Q: What does MACE-MPA-0 (machine-learned potential) give for HfMo5Ge2 [P-4m2]?
A: The second-order elastic constant C44 is 78.70 GPa, the ν (Hill average) is 0.326, the longitudinal sound velocity v_l (polycrystalline) is 6.033 km/s, the speed of sound (shear waves, polycrystal) is 3.065 km/s and the Debye temperature derived from elastic moduli is 406.8 K.